Calculated properties

1. Ge₂Ti₂W [No. 127], (100) surface, film thickness 13.2 Å: HSE06 WF 4.38 eV
2. Mo₈V₃ [No. 12], (100) surface, film thickness 9.4 Å: BEEF-vdW WF 4.50 eV
3. SbSe₈V₄ [No. 216], (001) surface, film thickness 15.3 Å: GGA-PBEsol γ_surf 0.27 J/m^2
4. SbSiTe₂Y₄ [No. 10], neutral Si self-interstitial (Siᵢ), 32-site supercell, all Δμ = 0 relative to the elemental phases: HSE06 (remark: doubtful: it includes the strain energy of another functional's geometry) energy of formation 2.27 eV
5. SrPd2Zn [C2/m], neutral Zn-on-Pd antisite, 36-atom cell: r²SCAN average nearest-neighbor outward relaxation at the defect site -0.045 Å, largest displacement magnitude among host-lattice atoms 0.114 Å
6. RhPdZnGa [P4mm], (110) surface, 6.4 Å film: GGA-PBEsol calculated energy band gap 0.00 eV
7. VIr3 [Pm-3m], (311) surface, 5.7 Å film: HSE12s DOS near EF (about ±0.2 eV) 0.755 states/eV per atom
8. GaN, Ni at the Ga position (Ni_Ga), site fraction 1/18: SevenNet-l3i5 (machine-learned potential) substitution energy E_sub 3.35 eV
9. NbS₄W [No. 160], neutral W-on-Nb antisite defect (W_Nb) (site 2 of 2), 36-site supercell, all Δμ = 0 relative to the elemental phases: HSE06+D3(BJ) (remark: doubtful: it includes the strain energy of another functional's geometry) energy of formation 0.78 eV
10. La₂MgZn [No. 225], (110) surface, film thickness 8.0 Å: PET-MAD-S 1.6 (machine-learned potential) γ_surf 0.77 J/m^2
11. MgMo₂Rh₃ [No. 123]: r²SCAN DOS near EF (about ±0.4 eV) 0.618 states/eV per atom
12. CaGeO₉Sn₃ [No. 5]: MACE-MPA-0 (machine-learned potential) formation energy from the elements -1.87 eV/atom
13. Pd₅Ti₂ [No. 15], (001) surface, film thickness 10.6 Å: r2SCAN-L (remark: doubtful: it includes the strain energy of another functional's geometry) γ_surf 1.72 J/m^2
14. Ca₂GeIn₂Sr [No. 63], (010) surface, film thickness 11.7 Å: rev-vdW-DF2 WF 2.81 eV
15. Ag₃In [No. 194], Pb at the In position (Pb_In), site fraction 1/6: v2-sregTM DOS near EF (about ±0.4 eV) 0.318 states/eV per atom
16. AuRh₂Y₂ [No. 127], (100) surface, film thickness 10.7 Å: PET-OMat-S (machine-learned potential) γ_surf 1.33 J/m^2